DFT results

[HSE06 (relaxed in HSE06)] H interstitial defect in amorphous InGaZnO4, cooling rate = 270 K/ps (remark: a learned potential made the glass; not checked against measurements; the RPA puts such levels lower in energy): SD over sites of the (+1/-1) CTL (hydridic H only at q = -1) = 0.19 eV